Simulation summary

Task: estimate the SCAN+rVV10 result for K₂AsF₅ [#107] (remark: doubtful).
Answer: hole mass (harmonic mean over directions) 5.504 m_e

Task: estimate the r²SCAN+D3(BJ)-ATM result for ordered Ga₀.₂Al₀.₈N [#44] (remark: doubtful).
Answer: hole mass (harmonic mean over directions) 0.892 m_e

Task: estimate the DFT (r2SCAN) result for Al₃Ga₂InSb₆ [#156].
Answer: hole mass (harmonic mean over directions) 0.149 m_e

Task: estimate the DFT (PBEsol) result for NaCd2GaSeS3 [Cm].
Answer: hole mass (harmonic mean over directions) 0.407 m_e, shear modulus (Hill average) 14.41 GPa, Young's modulus (Hill average) 39.26 GPa, highest zone-centre vibration of the computed cell 342.7 cm⁻¹, energy of mixing from NaCd2GaS4 and NaCd2GaSe4 in the I-42m structure 1.819 meV/atom and Poisson's ratio (Hill average) 0.362

Q: What does DFT-LDA give for LiK2AlCl6 [Fm-3m] (remark: doubtful)?
A: The hole mass (harmonic mean over directions) is 1.072 m_e.

Task: estimate the r²SCAN+rVV10 result for ordered Hg₀.₂₅Mg₀.₇₅S₀.₂₅Te₀.₇₅ [#38].
Answer: hole mass (harmonic mean over directions) 0.375 m_e

Task: estimate the SCAN+rVV10 result for AgAl₅Se₈ [#216].
Answer: hole mass (harmonic mean over directions) 0.759 m_e

Task: estimate the EV93 result for ordered Mg₀.₂₅Hg₀.₅Zn₀.₂₅Se [#111].
Answer: hole mass (harmonic mean over directions) 0.237 m_e

Q: What does r²SCAN+rVV10 give for SrGe₂Br₅Cl [#8]?
A: The hole mass (harmonic mean over directions) is 1.552 m_e and the highest zone-centre vibration of the computed cell is 192.3 cm⁻¹.

Q: What does DFT-LDA give for SnPbK₂As₂ [#156]?
A: The hole mass (harmonic mean over directions) is 0.289 m_e, the shear modulus (Hill average) is 18.34 GPa, the Young's modulus (Hill average) is 45.58 GPa, the elastic constant C11 is 60.71 GPa and the elastic constant C12 is 19.03 GPa.

Q: What does r²SCAN+rVV10 give for HgCPN [P21/m]?
A: The hole mass (harmonic mean over directions) is 0.835 m_e and the highest zone-centre vibration of the computed cell is 2143 cm⁻¹.

Q: What does TASK give for AlInGa4PAs5 [Pmm2]?
A: The hole mass (harmonic mean over directions) is 0.188 m_e.